DFT results

hafnium tantalum niobium carbide (Hf3Ta4NbC8) (space group P2/m, #10), Zr_Ta (site 1 of 3), 1 out of 8 / r2SCAN / density of states within about 0.4 eV of the Fermi level 0.253 states/eV per atom
Mg-Ti-Fe compound MgTiFe4 (space group F-43m, #216), Zn_Mg, 1 out of 4 / PBEsol (remark: doubtful) / density of states within about 0.4 eV of the Fermi level 0.806 states/eV per atom / spin polarisation near the Fermi level 5.56 % / net spin moment of the cell 21 μB / largest spin moment on one atom 1.610 μB